Within r2SCAN+rVV10, F-43m GaAs(110) on R-3c AlF3(10-14) is found to have a work of separation of 0.568 J/m², a shortest distance across of 2.06 Å and an interface dipole of -1.57 eV.
HfN(100)/Ti(10-10) was studied in r2SCAN+rVV10, where its work of separation equals 3.54 J/m², its shortest distance across equals 2.17 Å and its contact potential equals -1.76 eV.